Formula; Space group; Case; Method; Result
MgTeO4; P21/c; -; r2SCAN meta-GGA; "vibrational free energy F_vib at T = 50 K 77 meV atom⁻¹; vibrational free energy F_vib at T = 100 K 76 meV atom⁻¹; vibrational free energy F_vib at T = 200 K 70 meV atom⁻¹; vibrational free energy F_vib at T = 298 K 58 meV atom⁻¹; vibrational free energy F_vib at T = 600 K -15 meV atom⁻¹; vibrational free energy F_vib at T = 1000 K -166 meV atom⁻¹"
MnInAlS4; I-4; 600 K; r2SCAN meta-GGA; "phonon frequency below which 50% of the heat is carried 37 cm^-1; phonon frequency below which 90% of the heat is carried 83 cm^-1"